First-principles data

PBEsol against the same structure predicts that Lu2Pd (I4/mmm, tetragonal) (compare: structure) has an E − E_ref (PBEsol, ref: lower-energy structure in the trial report) of 81 meV/atom.